{"compound": "YMoW3Cu3O12", "space_group": "R-3, #148", "method": "HSE06", "remark": "doubtful: differences from other cells or methods may come from unequal k-meshes, smearings or other settings", "largest local spin magnetic moment μ_spin [Bohr magnetons]": 1.760}
{"compound": "Sn7SiGe8", "space_group": "P1, #1", "system": "neutral fluorine interstitial, 32-atom cell", "method": "r²SCAN", "theoretical energy of the lowest unoccupied state relative to the highest occupied state [eV]": 0.000}
{"compound": "Eu4NiPtCu2Al8", "space_group": "Cm, #8", "method": "PBEsol", "electronic density of states near the Fermi level (within about 0.4 eV) [states/eV per atom]": 2.042, "near-EF spin polarization [%]": 76.44, "largest local spin magnetic moment μ_spin [Bohr magnetons]": 6.723, "enthalpy of mixing ΔH_mix from the Amm2 end members Eu2PtCuAl4 and Eu2NiCuAl4 [meV atom⁻¹]": 0.807}
{"compound": "AuCu2In4 intermetallic", "space_group": "C2/m, #12", "method": "PBEsol", "Debye temperature derived from elastic moduli [K]": 211.8}
{"compound": "gamma-GaSe", "space_group": "R3m, #160", "system": "hafnium-for-gallium substitution (site 2 of 2), 1 in 14", "method": "r²SCAN+D3(BJ)", "net magnetic moment of the simulation cell (spin only) [Bohr magnetons]": 1, "largest local spin magnetic moment μ_spin [Bohr magnetons]": 0.366}
{"compound": "MgYPd2", "space_group": "P4/mmm", "method": "r²SCAN", "cell length a [Å]": 3.383, "c [Å]": 6.530}
{"compound": "Hf2PdCu", "space_group": "P4/mmm", "system": "(110) surface, 6.9 Å film", "method": "PBEsol+DMFT", "highest long-lived on-site d-electron moment in the paramagnetic (PM) phase [Bohr magnetons]": 0.045, "instantaneous d-shell moment (maximum over sites) [Bohr magnetons]": 0.842, "quasiparticle mass enhancement 1/Z": 1.005}
{"compound": "zinc molybdenum oxide Zn3Mo2O9", "space_group": "P2_1/m, #11", "system": "bismuth-for-zinc substitution (site 2 of 3), 1 in 6", "method": "LDA+U", "remark": "doubtful: differences from other cells or methods may come from unequal k-meshes, smearings or other settings", "largest local spin magnetic moment μ_spin [Bohr magnetons]": 0.364}
{"compound": "lithium radium silver arsenide LiRaAgAs2", "space_group": "I-4m2, #119", "system": "(100) facet, 9.2 Å film", "method": "HISS", "ionization energy [eV]": 3.0}
{"compound": "titanium tin oxide Ti6Sn2O", "space_group": "P-3m1, #164", "system": "(0001) facet, 14.2 Å film", "method": "HSE06", "electronic density of states near the Fermi level (within about 0.2 eV) [states/eV per atom]": 0.564}
{"compound": "ZnTiNb2O8", "space_group": "P2", "system": "neutral Nb vacancy (4-fold site), 24-atom cell", "method": "r²SCAN", "theoretical width of the largest electronic gap close to EF [eV]": 1.435, "theoretical energy of the lowest unoccupied state relative to the highest occupied state [eV]": 0.000}
{"compound": "YSc2Ni3 intermetallic", "space_group": "P4/mmm, #123", "method": "r²SCAN", "average volume per atom [Å3/atom]": 17}
{"compound": "L12 ZrPt3", "space_group": "Pm-3m", "method": "r²SCAN", "electronic density of states near the Fermi level (within about 0.4 eV) [states/eV per atom]": 0.280}
{"compound": "B6As5Sb", "space_group": "Pm, #6", "system": "aluminum-for-boron substitution (site 6 of 6), 1 in 24", "method": "HSE06", "substitution energy [eV]": 0.6}
{"compound": "Fe3Co4", "space_group": "I4/mmm", "system": "(001) surface, 9.8 Å film", "method": "AM05", "remark": "doubtful: it includes the strain energy of another functional's geometry", "E_surf [J/m²]": 3.0}
{"compound": "TaTiSi", "space_group": "P4/mbm", "method": "AM05", "E_form [eV atom⁻¹]": -0.7}